Computed values

[DFT-HSE06] CuP10 (copper phosphide) (P-1, No. 2), (100) facet, terminated by 4 P over 3 P, from the bulk band edges: conduction band minimum below the vacuum level = 3.73 eV
[r²SCAN+rVV10] AgCuIn2Te2Se2 (C2, No. 5), (110) facet, terminated by Cu over Se, from the bulk band edges: conduction band minimum below the vacuum level = 4.98 eV
[DFT-HSE06] Cu[B(OH)4]Cl (P4/n), (102) surface, ending in Cl (out of Cu2O2H2Cl2) over H (out of OH), O (out of BO), half a plane of H, half a plane of H, O, B (out of BO), O (out of OH), Cu2O2H2Cl (out of Cu2O2H2Cl2) and OH, from the bulk band edges: conduction band minimum below the vacuum level = 4.72 eV
[DFT-HSE06] Zr6O11 (zirconium oxide) (Pmm2, No. 25), (100) facet, terminated by Zr3O5 over Zr3O6, from the bulk band edges: conduction band minimum below the vacuum level = 2.34 eV
[DFT-r2SCAN] In2F3 (indium fluoride) (C2/m, No. 12), (20-1) facet, terminated by F over In, from the bulk band edges: conduction band minimum below the vacuum level = 3.75 eV
[r²SCAN+U] PbFe2(AsO4)2(OH)2 (C2/m), (20-1) surface, ending in O over O, As, H and O, from the bulk band edges: conduction band minimum below the vacuum level = 6.23 eV
[r²SCAN+U] SrBiMnFeO6 (R3), (11-20) surface, ending in O over O and O, from the bulk band edges: conduction band minimum below the vacuum level = 4.86 eV
[DFT-HSE06] KAlTe2 (potassium aluminum telluride) (I4/mcm, No. 140), (101) facet, terminated by Te over KAl, from the bulk band edges: conduction band minimum below the vacuum level = 2.87 eV